DFT results

tetragonal intermetallic FePdPt<sub>2</sub> (P4/mmm, tetragonal), at the lattice parameters of FePdNi<sub>2</sub>; revTPSS; net magnetization 0.99 Bohr magnetons per atom
hcp Co (P6<sub>3</sub>/mmc, hexagonal); LDA; lowest optical-branch frequency at the BZ center (negative for an imaginary mode) 171.6 cm-1
hexagonal close-packed Zr; PBEsol (remark: doubtful); average v<sub>F</sub> 2.935 10⁵ m/s
rhombohedral ordered InP<sub>0.8</sub>As<sub>0.2</sub> (R3m, rhombohedral), [0001], [1-100] shear strain component = +6.75%; PET-MAD-S 1.6 (machine-learned potential); E<sub>strain</sub> 9.117 meV per atom; shearing stress 1.669 GPa
tetragonal MoO<sub>8</sub>Sb<sub>2</sub>Ta (I-4, tetragonal); PBE; V/N 13.2 Å3/atom
monoclinic intermetallic Rh<sub>2</sub>NiCu (Cm, monoclinic); PET-OMat-S (machine-learned potential) (remark: without LO-TO splitting); highest-frequency Γ mode without LO–TO splitting 265 cm-1
rhombohedral LiBiO<sub>3</sub> (lithium bismuth oxide) (R-3c, rhombohedral), under biaxial strain of -3% in the (0001) plane; PBEsol; a 5.242 Å; cell parameter along the c axis 14.65 Å; crystallographic density D<sub>x</sub> 7.541 g/cm3; nearest-neighbor distance averaged over all atoms 1.893 Å; shortest Li–neighbor distance in the first coordination shell 1.842 Å; distance from lithium to the furthest atom in its first coordination sphere 1.842 Å
cubic La<sub>2</sub>RuMnO<sub>6</sub> (lanthanum ruthenium manganese oxide) (Fm-3m, cubic); LDA; net magnetization 0.39 Bohr magnetons per atom
monoclinic ClFeO (P2/c, monoclinic), ε = -1.5% along [100], all other strain components zero; rVV10; nearest-neighbor distance averaged over all atoms 2.061 Å; shortest Cl–neighbor distance in the first coordination shell 2.361 Å; distance from chlorine to the furthest atom in its first coordination sphere 2.361 Å
trigonal ordered Hg<sub>0.5</sub>Zn<sub>0.5</sub>S (P3m1, trigonal), under biaxial strain of -3% in the (0001) plane; PET-OMat-S (machine-learned potential); V/N 22.5 Å3/atom
InGaN2 (P-4m2), +3% uniaxial strain along [001]; LDA; lowest optical-branch frequency at the BZ center (negative for an imaginary mode) 144.0 cm-1
Eu2PtAu (Fm-3m), +1.2% biaxial strain in the (001) plane; SevenNet-l3i5 (machine-learned potential); E<sub>strain</sub> 1.718 meV per atom; average in-plane stress (tensile positive) 0.911 GPa
trigonal ordered Hf<sub>0.75</sub>Zr<sub>0.25</sub>SSe (P3m1, trigonal), under biaxial strain of +0.8% in the (0001) plane; PBE+D3(BJ); out-of-plane strain normal to (0001) -0.328 %
O3-CrKS<sub>2</sub>, FM state; WC; net magnetization 0.75 Bohr magnetons per atom
monoclinic ordered Ta<sub>0.5</sub>Nb<sub>0.5</sub>P (C2, monoclinic); r2SCAN (remark: doubtful: it includes the strain energy of another functional's geometry); formation enthalpy -1.07 eV per atom
rhombohedral Li<sub>2</sub>Mn<sub>3</sub>GaO<sub>8</sub> (lithium manganese gallium oxide) (R-3m, rhombohedral), at 12 GPa; r2SCAN; electronic DOS in a window of about ±0.4 eV centered on the Fermi energy 0.172 states/eV per atom; spin polarization ratio near the Fermi energy -92.08 %; largest local spin magnetic moment μ<sub>spin</sub> 2.528 Bohr magnetons
Mg6SSe5 (P3m1); AM05; V/N 26.3 Å3/atom
trigonal ordered Sn<sub>0.2</sub>Si<sub>0.8</sub>C (P3m1, trigonal); PBE; directional harmonic mean hole mass ⟨1/m<sub>h</sub>*⟩⁻¹ 0.601 mₑ
tetragonal Ba<sub>2</sub>SnTe<sub>4</sub> (barium tin telluride) (I4/mmm, tetragonal); PBEsol; electronic DOS in a window of about ±0.2 eV centered on the Fermi energy 0.804 states/eV per atom
trigonal ordered Ge<sub>0.25</sub>Si<sub>0.75</sub>O<sub>2</sub> (P321, trigonal), under biaxial strain of -2% in the (0001) plane; rigid-ion Morse (force field); V/N 17.1 Å3/atom
S<sub>2</sub>Sb<sub>2</sub>SnTe<sub>2</sub>, 2D sheet, -1% equibiaxial in-plane strain; revPBE; E<sub>strain</sub> 0.861 meV per atom; mean in-plane 2D stress (positive = tensile) -0.557 N/m
GaN (gallium nitride), 2D sheet; PBE; nearest-neighbor distance averaged over all atoms 1.857 Å; out-of-plane distance between the outermost atoms 0.000 Å; a 3.216 Å; avg. NN distance at the Ga site (3 neighbors) 1.857 Å
trigonal C<sub>2</sub>Pb<sub>3</sub>Si (P3m1, trigonal), at 0.5 GPa; PBEsol; V/N 19.8 Å3/atom
trigonal ScCu<sub>2</sub>AlO<sub>4</sub> (scandium copper aluminum oxide) (P-3m1, trigonal); MACE-MPA-0 (machine-learned potential); formation enthalpy -2.29 eV per atom